Computed values

[HSE06 hybrid DFT] sapphire (Al2O3), H_i–F_O pair, charge -1, spin 1/2, about C1 symmetry, nucleus: Al with 1 H at 1.58 Å and 5 O at 1.88 to 2.15 Å, 3.6 Å from the atom with the most spin (remark: this charge is never the stable one; the isotropic part lacks core polarization): isotropic ²⁷Al hyperfine coupling a = 289 MHz, axial ²⁷Al hyperfine coupling b (A∥ = a + 2b) = 9.49 MHz
[r2SCAN on HSE06 geometries] wurtzite AlN (P63mc), P on N's site, charge +1, spin 1/2, about C3v symmetry, nucleus: Al with 3 N at 1.85 Å and 1 P at 2.42 Å, 2.42 Å from the atom with the most spin (remark: the isotropic part lacks core polarization): isotropic ²⁷Al hyperfine coupling a = -28.4 MHz, axial ²⁷Al hyperfine coupling b (A∥ = a + 2b) = 8.49 MHz